Simulation summary

crystal & system & theory & remark & result \\
\hline
HCl adsorbed on low-cristobalite SiO2(101) with a surface Cl density of 4.9 nm⁻² & molecular adsorption, coverage 0.61 nm⁻² & RPA+rSE@PBEsol//r2SCAN+rVV10 & not checked against measurements & adsorption energy (negative if bound) -0.17 eV \\
adsorbed N on the (2×1)-reconstructed Si(100) surface with each dimer atom capped by one F & surface coverage 0.85 /nm² & r2SCAN+rVV10 & not checked against measurements; the gap nearly closes, so it's sensitive to the cell and method; a bond of the surface opens & adsorption energy (negative if bound) -5.34 eV; adsorption energy (against half a free N2 molecule) -0.54 eV \\
O2 on fluorinated m-HfO2(-111), surface F density 18.3 × 10¹⁴ cm⁻² & molecular adsorption, coverage 0.76 nm⁻² & RPBE-D3//r2SCAN+rVV10 & not checked against measurements; the surface is metastable, as it has a lower form & adsorption energy (negative if bound) -0.05 eV \\
Sn(OMe)4 adsorbed on hydroxylated α-Al2O3(0001), with 15.3 bridging OH per nm² & molecular adsorption, coverage 0.73 nm⁻² & ωB97M-V//r2SCAN+rVV10 & not checked against measurements & adsorption energy (negative if bound) -2.02 eV \\
MoBr3 on N/Mo(110) at an N precoverage of 8.0 atoms/nm² & slab cell with a surface area of 1.12 nm² & r2SCAN+rVV10//rev-vdW-DF2 & the same calculation in rev-vdW-DF2 missed its lab check on clean surfaces; an adsorbed state may be short-lived & adsorption energy (negative if bound) -4.05 eV \\